DFT results

Crystal, Space group, Case, Method, Remark, Formation enthalpy [eV]
Al4CuRu, "I4/mmm, tetragonal", "neutral point defect Al_Ru, 24-site supercell, all Δμ = 0 relative to the elemental phases", PBEsol, -, 2.65
Br2S2Zr, -, "neutral point defect S_Br in a sheet, 30-site supercell, all Δμ = 0 relative to the elemental phases", r2SCAN+D3(BJ)-ATM, doubtful: it includes the strain energy of another functional's geometry, 1.98
MnPt2Zr, "P4/mmm, tetragonal", "neutral point defect Va_Zr, 32-site supercell, all Δμ = 0 relative to the elemental phases", PBEsol, -, 3.40
CuRhSi2Zr, "I-4m2, tetragonal", "neutral point defect Va_Cu, 25-site supercell, all Δμ = 0 relative to the elemental phases", PBEsol, -, 0.84